Simulation summary

Crystal  Case  Functional  Remark  Reaction energy (each species adsorbed separately) [eV]
reaction Si3H8* → SiH3SiHSiH3* + H* on Si-terminated IrSi(011) (axes b < a < c) precovered with 4.4 PF3 per nm²  slab cell with a surface area of 1.57 nm²  optB88-vdW//rev-vdW-DF2  not checked against measurements; an adsorbate has partly split  -0.52
fragmentation of adsorbed Al(N(CH3)2)3 into surface-bound Al(N(CH3)2)2 and N(CH3)2 species on the (110) face of RuAl terminated by aluminum and ruthenium  -  r2SCAN+rVV10//rev-vdW-DF2  this method puts whole depositions too far uphill; the slab's lower magnetic state isn't used  0.33